Calculated properties

Compound; Symmetry; Case; Theory; Remark; Minimum O-V distance [Å]; Distance from O to the nearest ideal V lattice site [Å]
vanadium; Im-3m; interstitial O (O_i), ground-state configuration, O adjacent to 6 V; r²SCAN; run without spin, though r2SCAN would give the crystal moments; 1.90; 1.49